| crystal | functional | remark | activation energy including any defect formation (along [001]) [eV] | activation energy including any defect formation (along [1-20]) [eV] | activation energy in the easiest direction minus the bulk's [eV] | activation energy in the easiest direction minus the bulk's, plus the segregation energy [eV] |
|---|---|---|---|---|---|---|
| diffusion of W along the fcc Ir Σ5 (210)[001] symmetric tilt GB | DFT-r2SCAN | this method missed its lab check | 3.00 | 3.20 | -1.86 | -1.97 |